First-principles data

(101) surface of α-cristobalite SiO₂ with 4.9 Q³ silanols/nm², band of the bend of OH bonded to Si (the higher in wavenumber of 2 such; one mode per cell) at the reacting site after the step O-H* + SiPh(OMe)3 → O-SiPh(OMe)2* + MeOH, cell area 1.6 nm² by r²SCAN+rVV10 (remark: not checked against measurements; the product may have lower forms) -> infrared intensity (per cell, field normal to the surface) 6.5 km/mol
the gas-phase protolysis SiH2Cl2 + (CH3)3CNH2 → SiHCl2NHC(CH3)3 + H2 by transition-state theory with Eckart tunneling on PBE0-D3(BJ)//ωB97X-D3(BJ) (remark: the same calculation in ωB97M-V missed its lab check on rates) -> log10 of the rate constant in cm³ molecule⁻¹ s⁻¹ (100 °C, high-pressure limit) -30.7, log10 of the rate constant in cm³ molecule⁻¹ s⁻¹ (200 °C, high-pressure limit) -27.7, log10 of the rate constant in cm³ molecule⁻¹ s⁻¹ (300 °C, high-pressure limit) -25.5, log10 of the rate constant in cm³ molecule⁻¹ s⁻¹ (400 °C, high-pressure limit) -24.0